First-principles data

| formula | space group | theory | result |
|---|---|---|---|
| CaPtGe₃ | I4mm | DFT (r2SCAN) | density 7.60 g/cm³; decomposition energy ΔEd (compound minus competing phases) 38 meV/atom; cohesive energy (E_coh) 4.47 eV/atom; density of states at the Fermi energy 0.28 per eV per atom |
| Ho₄OsZn₃ | P4/mmm | DFT (r2SCAN) | density 10.22 g/cm³; decomposition energy ΔEd (compound minus competing phases) 0 meV/atom; density of states at the Fermi energy 0.48 per eV per atom |